First-principles data

Task: estimate the r²SCAN+rVV10 result for Mn$_{2}$PSe (C2).
Answer: volume 22.0 Å³ per atom

Q: What does r²SCAN+rVV10 give for CsCl$_{2}$ (I4/mmm)?
A: The net moment is 0.00 μB per atom.

Task: estimate the HSE result for Sr$_{2}$MnAlO$_{5}$ (Pnma).
Answer: narrowing of the HSE06 gap on aligning the spins 1.93 eV and HSE06 gap with parallel spins 0.94 eV

Q: What does r²SCAN+rVV10 give for Fe$_{3}$Te (Immm) (remark: the magnetic order is undecided)?
A: The largest atomic moment is 2.98 μB, the magnetisation is 1.39 T, the size of the spin polarisation at Fermi level is 14 % and the lead of parallel spins over the best other order is 1 meV per magnetic atom.

Q: What does r²SCAN give for Tl$_{2}$HgPdF$_{6}$ (C2/m)?
A: The volume is 16.9 Å³ per atom.

Task: estimate the r²SCAN+U result for CdFeO$_{2}$ (C2/m).
Answer: volume 11.7 Å³ per atom

Task: estimate the HSEsol result for Li$_{2}$ZnSiSe$_{4}$ (Pc).
Answer: energy of formation -0.98 eV per atom

Task: estimate the r²SCAN result for LiRhPdAs (P4/nmm).
Answer: density 8.92 g/cm³, cohesive energy 4.04 eV/atom and states at Fermi level 0.25 per eV per atom

Q: What does r²SCAN give for Hf$_{2}$NiIrH$_{2}$ (P-1)?
A: The net moment is 0.00 μB per atom.

Task: estimate the r²SCAN result for CsPdF3 (Pm-3m).
Answer: largest atomic moment 1.47 μB and magnetisation 0.27 T

Task: estimate the r²SCAN+U+rVV10 result for Be$_{2}$CrF$_{6}$ (P2$_{1}$/c) (remark: the magnetic order is undecided).
Answer: largest atomic moment 3.07 μB, magnetisation 0.42 T and lead of parallel spins over the best other order 0.0 meV per magnetic atom

Q: What does r²SCAN+D4 give for LiOH·H2O (C2/m)?
A: The density is 1.57 g/cm³ and the energy above competing phases is -22 meV/atom.
Experimentally, LiOH·H2O (C2/m) has a density of 1.5 g/cm³.